formula  case  functional  n(589 nm) with SOC (for ħω < direct Eg)  birefringence at 589 nm (if below the direct band gap, with SOC)
sillenite-type Bi₁₂TiO₂₀  gap: HSE06, wavelength: 589, thickness: 500  r2SCAN with spin-orbit coupling, by independent particles and with the shift to HSE06's gap, at 589 nm  2.50  0.000